Calculated properties

crystal, symmetry, system, method, calculated electronic band gap [eV]
Na4SnO3, No. 9, "(100) biaxial strain, ε = -2.4%", PBE0@PBE, 3.42
YAl4BN6, P3m1, at 12 GPa, GW (G0W0@PBE), 3.84